Calculated properties

When a pair of neutral P and Rb atoms in vacuum (most stable electronic state found, E = 0 for the dissociated atoms) is calculated with scalar-relativistic Hartree-Fock (remark: not checked against measurements), the pair interaction energy at an interatomic distance of 0.5 Å is 1137.2 eV, the pair interaction energy at an interatomic distance of 0.6 Å is 640.3 eV, the pair interaction energy at an interatomic distance of 0.7 Å is 392.2 eV, the pair interaction energy at an interatomic distance of 0.8 Å is 258.4 eV, the pair interaction energy at an interatomic distance of 0.9 Å is 178.0 eV and the pair interaction energy at an interatomic distance of 1 Å is 122.4 eV.